DFT results

Formula & System & Theory & Remark & Result \\
\hline
hydroxylated α-cristobalite SiO$_2$(101) (4.9 single silanols/nm²) & reaction O-H* + MoO2Cl2 → O-MoO2Cl* + HCl at a full inhibitor layer of (dimethylamino)trimethylsilane (bound by SiMe3(NMe2) + H* → SiC3H9* + C2H7N; 2.5 per nm²), 1.63 nm² cell, gas at 10 Pa & transition-state theory on r2SCAN+rVV10 & not checked against measurements; with estimated vibrations & Arrhenius activation energy of the reaction from the adsorbed state (400 °C) 0.84 eV; log10 of the prefactor of the reaction from the adsorbed state in s⁻¹ (400 °C) 10.6; log10 of the rate constant of the reaction from the adsorbed state in s⁻¹ (400 °C) 4.3; log10 of the reverse rate constant in s⁻¹ (400 °C) 9.3; log10 of the reaction probability per collision (400 °C) -10.1 \\
clean (100)-oriented TiN surface & reaction Mo(MeCp)(CO)2(NO) → O* + C8H7MoNO2* (Mo(MeCp)(CO)2(NO) = dicarbonyl(methylcyclopentadienyl)(nitrosyl)molybdenum) at a full inhibitor layer of acetylacetone (enol) (bound by Hacac → C5H7O2* + ½ H2; 3.4 per nm²), 1.78 nm² cell, gas at 10 Pa & transition-state theory on r2SCAN+rVV10 & not checked against measurements; its electronic state is in doubt; with estimated vibrations & Arrhenius activation energy of the reaction from the adsorbed state (250 °C) 1.72 eV; log10 of the prefactor of the reaction from the adsorbed state in s⁻¹ (250 °C) 10.5; log10 of the rate constant of the reaction from the adsorbed state in s⁻¹ (250 °C) -6.1 \\
pristine W(110) & reaction Hf(MeCp)2Me(OMe) → C14H19HfO* + H* (by C-H scission; Hf(MeCp)2Me(OMe) = methoxo(methyl)bis(methylcyclopentadienyl)hafnium) at a full inhibitor layer of ethanol (bound by EtOH → C2H5O* + ½ H2; 6.7 per nm²), less one molecule per cell,, 1.48 nm² cell, gas at 10 Pa & transition-state theory on rev-vdW-DF2//r2SCAN+rVV10 & not checked against measurements; the reference layer relaxed to a lower form; with estimated vibrations & Arrhenius activation energy of the reaction from the adsorbed state (250 °C) 1.98 eV; log10 of the rate constant of the reaction from the adsorbed state in s⁻¹ (250 °C) -8.4; log10 of the reaction probability per collision (250 °C) -22.7 \\
β-Si3N4(0001) with 6.0 OH and 6.0 NH per nm², carrying the product of O-H* + MoO2Br2 → O-MoO2Br* + HBr & reaction MoO2Br* + H2 → MoHO2* + HBr, 1.50 nm² cell, gas at 10 Pa & transition-state theory on HSE06-D3(BJ)//r2SCAN+rVV10 & not checked against measurements; the reference surface relaxed to a lower form; the slab has a lower form & Arrhenius activation energy of the reaction from the adsorbed state (250 °C) 1.30 eV; log10 of the rate constant of the reaction from the adsorbed state in s⁻¹ (250 °C) -2.4; log10 of the reverse rate constant in s⁻¹ (250 °C) 9.3; Arrhenius activation energy of desorption of the gaseous product (250 °C) 0.27 eV; log10 of the rate constant of desorption of the gaseous product in s⁻¹ (250 °C) 12.0; log10 of the reaction probability per collision (250 °C) -15.5 \\
pristine Co(0001) & reaction Hf(NMe2)4 → Hf(NMe2)3* + NMe2* (Hf(NMe2)4 = tetrakis(dimethylamido)hafnium) at a full inhibitor layer of acetic acid (bound by AcOH → C2H3O2* + ½ H2; 6.8 per nm²), less one molecule per cell,, 1.47 nm² cell, gas at 10 Pa & transition-state theory on optB88-vdW//r2SCAN+rVV10 & not checked against measurements; from a constrained structure, not a true saddle; the top may be a constrained point on the way into the layer; with estimated vibrations & Arrhenius activation energy of the reaction from the adsorbed state (250 °C) 0.58 eV; log10 of the rate constant of the reaction from the adsorbed state in s⁻¹ (250 °C) 6.4; log10 of the reverse rate constant in s⁻¹ (250 °C) 9.1; log10 of the forward rate per site in s⁻¹, ignoring the reverse reaction (250 °C) -0.1 \\
hydroxylated monoclinic ZrO2(-111), with 4.5 bridging OH per nm² & reaction [C4H8O]H* + Ru(EtCp)2 → [C4H8O]Ru(EtCp)* + EtCpH (Ru(EtCp)2 = bis(ethylcyclopentadienyl)ruthenium) at a full inhibitor layer of butanal (bound by butanal + H* → C4H9O*; 3.0 per nm²), 1.33 nm² cell, gas at 10 Pa & transition-state theory on optB88-vdW//r2SCAN+rVV10 & not checked against measurements; from a constrained structure, not a true saddle; with estimated vibrations & Arrhenius activation energy of the reaction from the adsorbed state (250 °C) 1.83 eV; log10 of the rate constant of the reaction from the adsorbed state in s⁻¹ (250 °C) -5.1; log10 of the reverse rate constant in s⁻¹ (250 °C) 10.2; log10 of the reaction probability per collision (250 °C) -15.9 \\
amorphous Al2O3 with 7.2 OH per nm² & reaction O-H* + Si3H8 → O-SiH(SiH3)2* + H2, 1.11 nm² cell, gas at 10 Pa & transition-state theory on rev-vdW-DF2//r2SCAN+rVV10 & this method missed its lab check on sticking probabilities; a higher saddle may lie on the way; includes a surface proton's move; one patch of a glass that a learned potential made; other bonds change too; the slab has a lower form & Arrhenius activation energy of the reaction from the adsorbed state (250 °C) 0.84 eV; log10 of the rate constant of the reaction from the adsorbed state in s⁻¹ (250 °C) 3.3 \\
pristine Mo(110) & reaction Mo(NMe2)4 → C8H23MoN4* + H* (by C-H scission; Mo(NMe2)4 = tetrakis(dimethylamido)molybdenum) at a full inhibitor layer of acetylacetone (enol) (bound by Hacac → C5H7O2* + ½ H2; 3.3 per nm²), less one molecule per cell,, 1.54 nm² cell, gas at 10 Pa & transition-state theory on r2SCAN+rVV10 & not checked against measurements; an unconfirmed saddle; with estimated vibrations & Arrhenius activation energy of the reaction from the adsorbed state (250 °C) 0.84 eV; log10 of the prefactor of the reaction from the adsorbed state in s⁻¹ (250 °C) 9.4; log10 of the rate constant of the reaction from the adsorbed state in s⁻¹ (250 °C) 1.3; log10 of the reverse rate constant in s⁻¹ (250 °C) 1.0; log10 of the reaction probability per collision (250 °C) -9.6 \\
H-terminated Si(100)-(2×1), one H per surface dimer atom & reaction Ru(cymene)(chd) → Ru(cymene)* + chd (Ru(cymene)(chd) = (1,3-cyclohexadiene)(p-cymene)ruthenium), 1.18 nm² cell, gas at 10 Pa & transition-state theory on r2SCAN+rVV10 & this method missed its lab check on sticking probabilities; a lower path may exist; crowded by its periodic images & Arrhenius activation energy of the reaction from the adsorbed state (250 °C) 1.46 eV; log10 of the prefactor of the reaction from the adsorbed state in s⁻¹ (250 °C) 13.0; log10 of the rate constant of the reaction from the adsorbed state in s⁻¹ (250 °C) -1.0; log10 of the reaction probability per collision (250 °C) -13.1 \\
amorphous HfO$_2$ film surface with an areal OH density of 6.7/nm² & reaction O-H* + Ru(EtCp)(NC4H4) → O-Ru(EtCp)* + pyrrole (Ru(EtCp)(NC4H4) = (ethylcyclopentadienyl)(pyrrolyl)ruthenium), 1.19 nm² cell, gas at 10 Pa & transition-state theory on ωB97M-V//r2SCAN+rVV10 & r2SCAN+rVV10 missed its lab check on sticking probabilities; one patch of a glass that a learned potential made & Arrhenius activation energy of the reaction from the adsorbed state (250 °C) 1.98 eV; log10 of the rate constant of the reaction from the adsorbed state in s⁻¹ (250 °C) -6.7; log10 of the reverse rate constant in s⁻¹ (250 °C) 12.4; log10 of the reaction probability per collision (250 °C) -7.2 \\
H-terminated Si$_{0.5}$Ge$_{0.5}$(100)-(2×1) (one H per dimer atom) & reaction PH3 → PH2* + H* (opening one of the surface's Si-Ge bonds), 1.22 nm² cell, gas at 10 Pa & transition-state theory on r2SCAN+rVV10 & this method missed its lab check on sticking probabilities; one random arrangement of the alloy & Arrhenius activation energy of the reaction from the adsorbed state (250 °C) 1.58 eV; log10 of the prefactor of the reaction from the adsorbed state in s⁻¹ (250 °C) 11.0; log10 of the rate constant of the reaction from the adsorbed state in s⁻¹ (250 °C) -4.2; log10 of the reverse rate constant in s⁻¹ (250 °C) -3.4; log10 of the forward rate per site in s⁻¹, ignoring the reverse reaction (250 °C) -12.7 \\
amorphous TiO$_2$ film surface with an areal OH density of 4.1/nm² & reaction O-H* + TiCl4 → O-TiCl3* + HCl at a full inhibitor layer of aniline (bound by aniline + OH* → C6H6N* + H2O; 2.7 per nm²), 1.46 nm² cell, gas at 10 Pa & transition-state theory on r2SCAN+rVV10 & not checked against measurements; one patch of a glass that a learned potential made; with estimated vibrations & Arrhenius activation energy of the reaction from the adsorbed state (250 °C) 0.83 eV; log10 of the prefactor of the reaction from the adsorbed state in s⁻¹ (250 °C) 13.1; log10 of the rate constant of the reaction from the adsorbed state in s⁻¹ (250 °C) 5.1; Arrhenius activation energy of desorption of the gaseous product (250 °C) 0.25 eV; log10 of the prefactor of desorption of the gaseous product in s⁻¹ (250 °C) 15.2; log10 of the rate constant of desorption of the gaseous product in s⁻¹ (250 °C) 12.8 \\
pristine Ru(0001) & reaction C4H10O3P* + H2 → BuPO3H2 + H* at a full inhibitor layer of butylphosphonic acid (bound by BuPO3H2 → PC4H10O3* + ½ H2; 5.7 per nm²), 1.57 nm² cell, gas at 10 Pa & transition-state theory on r2SCAN+rVV10 & this method missed its lab check on layers' densities and losses; includes a rearrangement of the surface & Arrhenius activation energy of the reaction from the adsorbed state (250 °C) 0.68 eV; log10 of the prefactor of the reaction from the adsorbed state in s⁻¹ (250 °C) 12.2; log10 of the rate constant of the reaction from the adsorbed state in s⁻¹ (250 °C) 5.7 \\
pristine Cu(111) & reaction SiMe2(nBu)(NMe2) → C8H20NSi* + H* (by C-H scission; SiMe2(nBu)(NMe2) = butyl(dimethylamino)dimethylsilane), 1.48 nm² cell, gas at 10 Pa & transition-state theory on optB88-vdW//r2SCAN+rVV10 & r2SCAN+rVV10 missed its lab check on sticking probabilities; a lower path may exist & Arrhenius activation energy of the reaction from the adsorbed state (250 °C) 1.25 eV; log10 of the rate constant of the reaction from the adsorbed state in s⁻¹ (250 °C) -0.1; log10 of the reverse rate constant in s⁻¹ (250 °C) 6.2; log10 of the reaction probability per collision (250 °C) -8.8 \\